According to GFN1-xTB (tight binding), InGa$_{2}$AlP$_{4}$ (space group Cm) (strained +3% in shear between [010] and [001]) has a strain energy E$_{s}$ of 2.276 meV/atom and a τ$_{shear}$ of 1.066 GPa.
At the PBEsol level, ordered Ta$_{1.5}$Nb$_{0.5}$O$_{5}$ (space group Amm2) (+1% axial strain in the [100] direction) shows a strain energy E$_{s}$ of 1.106 meV/atom and a uniaxial tensile stress (negative in compression) of 2.016 GPa.
At the PBE0@PBE level, AlB$_{5}$N$_{4}$P$_{2}$ (space group Cm) (at a pressure of 4 GPa) shows a theoretical minimum direct energy gap of 3.013 eV.
According to LDA, ordered AlSe$_{0.5}$S$_{0.5}$ (space group R3m) has a harmonic mean of the directional hole effective masses of 0.470 m0.
At the revTPSS level, HfTiSi$_{3}$Ge (space group Cm) (remark: doubtful: it includes the strain energy of another functional's geometry) shows a formation enthalpy of -0.65 eV/atom.
According to PBE, ordered Hf$_{0.5}$Ti$_{0.5}$Se$_{2}$ (space group P$\bar{4}$m2) (remark: doubtful: the gap is so narrow that the bands may be crossed or inverted) has a theoretical minimum direct energy gap of 0.093 eV.
At the LDA level, ordered AlAs$_{0.5}$Sb$_{0.5}$ (space group P$\bar{4}$m2) (remark: doubtful) shows a conduction-band effective mass of 0.39 m0.
At the PBEsol level, InAs (-1% axial strain in the [111] direction) shows a strain energy E$_{s}$ of 0.765 meV/atom and a uniaxial tensile stress (negative in compression) of -0.824 GPa.